DFT results

r²SCAN+rVV10 predicts that the (10-1) surface of Hg2I3Br [Cm] has a surface energy of 0.23 J/m2. DFT (r2SCAN) gives ordered Hf0.25Zr0.75O2 [P-1] a volume of 11.7 Å³/atom.